First-principles data

1. Bf-titanium monoboride: DFT (PBEsol) (remark: doubtful: it relaxed to a cell whose proportions differ from the given one's by over 8%) DOS within ~0.4 eV of EF 0.577 states/eV per atom
2. Ta4Mo4Si4BC11 (P3m1, No. 156): rSCAN DOS within ~0.4 eV of EF 0.417 states/eV per atom
3. TaNbCSe2 (Cm, No. 8): r2SCAN+D3(BJ) DOS within ~0.4 eV of EF 0.229 states/eV per atom, mixing energy relative to Nb2CSe2 and Ta2CSe2 in the R-3m structure -3.607 meV/atom
4. ScGaAl (P-6m2, No. 187), Cd incorporated on the Ga sublattice (Cd_Ga), 1 out of 12: r2SCAN+SOC (remark: doubtful) DOS within ~0.4 eV of EF 0.351 states/eV per atom
5. Y2HfP3 (I4/mmm, No. 139): HSE06 hybrid DFT DOS within ~0.4 eV of EF 0.230 states/eV per atom
6. Ba2PdZn3Ga4 (P-4m2, No. 115), neutral vacant Zn site (Va_Zn) (4-fold site), 30 atoms per supercell: DFT (PBEsol) DOS within ~0.4 eV of EF 0.529 states/eV per atom
7. In3BN4 (P-43m, No. 215), Si incorporated on the B sublattice (Si_B), 1 out of 8: DFT (PBEsol) DOS within ~0.4 eV of EF 0.100 states/eV per atom
8. CsMnAs (P4/nmm, No. 129), Sb incorporated on the Mn sublattice (Sb_Mn), 1 out of 8: HSE06 hybrid DFT (remark: doubtful: the cell's symmetry or starting geometry may have kept it from a lower structure) DOS within ~0.4 eV of EF 0.192 states/eV per atom, spin polarisation in the vicinity of the Fermi level -13.13 %, total magnetic moment per cell 5.481 Bohr magnetons
9. Cu3Zn (I4/mmm, No. 139), Au incorporated on the Cu sublattice (Au_Cu) (site 2 of 2), 1 out of 24: DFT-LDA DOS within ~0.4 eV of EF 0.268 states/eV per atom
10. K2RuF6 (P-3m1, No. 164), neutral vacant F site (Va_F), 27 atoms per supercell: DFT (PBEsol) DOS within ~0.4 eV of EF 0.459 states/eV per atom, spin polarisation in the vicinity of the Fermi level -96.62 %, total magnetic moment per cell 7 Bohr magnetons, largest local spin magnetic moment μ_spin 1.958 Bohr magnetons
11. LaRhSiN (P4/nmm, No. 129), neutral antisite La on the Rh sublattice (La_Rh), 32 atoms per supercell: HISS DOS within ~0.4 eV of EF 0.237 states/eV per atom
12. TaMoS3Te (P2/m, No. 10), In incorporated on the Mo sublattice (In_Mo), 1 out of 4: HISS DOS within ~0.4 eV of EF 0.237 states/eV per atom
13. TiNbCAs (P-6m2, No. 187): r2SCAN meta-GGA DOS within ~0.4 eV of EF 0.312 states/eV per atom
14. fluorite-type gold dialuminide, Mo incorporated on the Au sublattice (Mo_Au), x_Mo = 6.25%: DFT (PBEsol) DOS within ~0.4 eV of EF 0.384 states/eV per atom
15. Hf2Pd9Bi (P4/mmm, No. 123): HSE06 hybrid DFT DOS within ~0.4 eV of EF 0.277 states/eV per atom
16. Sc2CoAl4Ge2 (I4/mmm, No. 139): r2SCAN meta-GGA DOS within ~0.4 eV of EF 0.278 states/eV per atom
17. LaIr3Pt2 (P6/mmm, No. 191), neutral antisite Ir on the Pt sublattice (Ir_Pt), 36 atoms per supercell: r2SCAN+SOC DOS within ~0.4 eV of EF 0.844 states/eV per atom
18. AgCuZnGeTe4 (I-4), Cd substituting for Zn, 1 in 5: HSE06 hybrid DFT DOS within ~0.4 eV of EF 0.037 states/eV per atom
19. B2 cobalt monoaluminide, Fe incorporated on the Al sublattice (Fe_Al), 1 out of 16: DFT (PBEsol) DOS within ~0.4 eV of EF 0.547 states/eV per atom, spin polarisation in the vicinity of the Fermi level 3.78 %, total magnetic moment per cell 5.518 Bohr magnetons, largest local spin magnetic moment μ_spin 2.737 Bohr magnetons
20. AuCuSn2 (P1, No. 1), Ga incorporated on the Sn sublattice (Ga_Sn) (site 3 of 6), 1 out of 12: vdW-DF2 DOS within ~0.4 eV of EF 0.354 states/eV per atom
21. SrCu2O3 (Cmmm, No. 65): DFT (PBEsol) DOS within ~0.4 eV of EF 0.310 states/eV per atom
22. Mg4RhCu3 (P4/mmm, No. 123), neutral vacant Cu site (Va_Cu) (site 1 of 3), 32 atoms per supercell: r2SCAN meta-GGA DOS within ~0.4 eV of EF 0.378 states/eV per atom
23. Ti2Sn2SSe7 (Cm, No. 8): r2SCAN meta-GGA DOS within ~0.4 eV of EF 0.261 states/eV per atom
24. HfV3Ga2N2 (P3m1, No. 156): DFT (PBEsol) DOS within ~0.4 eV of EF 0.672 states/eV per atom